Calculated properties

Q: What does rev-vdW-DF2 give for the reaction Ta(CH3)(NH)Cl* → Ta(CH3)(NH)* + Cl* on N-terminated ε-TaN(10-11) (remark: an earlier saddle may be higher)?
A: The Ta-Cl distance in the transition state (breaking bond) is 2.98 Å, the magnitude of the transition state's imaginary frequency (rigid slab) is 15 cm-1, the net Bader charge on the adsorbate in the transition state is -0.23 e and the zero-point correction to the forward barrier is -0.02 eV.